Computed values

BaYCuSe3 (space group Cmcm) by r²SCAN+rVV10 -> modulus of rigidity 29.0 GPa, E 73.6 GPa, lateral contraction ratio ν 0.27, D_calc 5.73 g cm⁻³, bulk modulus (K) 52.9 GPa, elastic anisotropy index Aᵁ 1.0